Calculated properties

Crystal & Symmetry & Functional & Modulus of elasticity in shear [GPa] & Young's modulus [GPa] & Poisson's coefficient ν & Calculated density [g/cm3] & Hydrostatic bulk modulus [GPa] & Universal elastic anisotropy index & measured \\
\hline
SrNi$_{4}$GeP$_{2}$ & P4/mmm, tetragonal & r²SCAN & 30.6 & 83.6 & 0.37 & 6.10 & 103 & 1.3 & - \\
Ba$_{2}$MgIn$_{2}$ & C2/m, monoclinic & r²SCAN & 14.1 & 35.7 & 0.27 & 4.80 & 25.4 & 0.58 & - \\
BaSr$_{2}$Pt$_{7}$B$_{2}$ & R-3m, rhombohedral & r²SCAN & 58.3 & 153 & 0.31 & 13.2 & 134 & 0.32 & - \\
SrMn(SeO$_{4}$)$_{2}$ & R-3, rhombohedral & r2SCAN+U & 28.6 & 73.5 & 0.29 & 4.48 & 56.0 & 0.74 & - \\
Ba$_{2}$Ag$_{2}$Sn & C2/c, monoclinic & r²SCAN & 16.8 & 43.9 & 0.30 & 6.54 & 37.4 & 0.23 & - \\
SrLaAuIn & F-43m, cubic & r²SCAN & 15.4 & 41.7 & 0.36 & 7.55 & 48.2 & 1.5 & - \\
Ba$_{2}$Au$_{3}$Zn$_{4}$Sn & P-4m2, tetragonal & r²SCAN & 16.3 & 45.0 & 0.38 & 8.91 & 61.6 & 1.1 & - \\
Ba$_{2}$AgTe$_{4}$ & P-4m2, tetragonal & r2SCAN+rVV10 & 18.4 & 47.8 & 0.30 & 6.23 & 38.3 & 0.97 & - \\
Hf$_{6}$GeBi$_{2}$ & P-62m, hexagonal & r²SCAN & 53.2 & 139 & 0.31 & 13.2 & 120 & 0.11 & - \\
manganese hexafluorozirconate & R-3, rhombohedral & r2SCAN+U & 15.3 & 26.9 & -0.12 & 3.28 & 4.0 & 6.5 & density = 3.18 g/cm³ (hexagonal, LiSbF6 type, X-ray density) \\
ZnSbF$_{5}$ & Cc, monoclinic & r²SCAN & 13.8 & 32.8 & 0.19 & 4.50 & 16.4 & 4.5 & - \\
La$_{2}$Ni$_{3}$CuP$_{4}$ & P-4m2, tetragonal & r²SCAN & 72.1 & 183 & 0.27 & 6.79 & 131 & 0.27 & - \\
YHf$_{2}$Ir$_{2}$ & I4/mmm, tetragonal & r²SCAN & 35.4 & 98.5 & 0.39 & 12.7 & 148 & 0.87 & - \\
Zr$_{3}$Au$_{2}$Al$_{4}$ & C2/m, monoclinic & r²SCAN & 70.1 & 178 & 0.27 & 7.82 & 126 & 0.58 & - \\
Sc2Cu7 & R-3m & r²SCAN & 49.6 & 132 & 0.33 & 7.05 & 128 & 0.11 & - \\
Y2Zn & I4/mmm & r²SCAN & 35.3 & 86.7 & 0.23 & 5.11 & 52.9 & 0.32 & - \\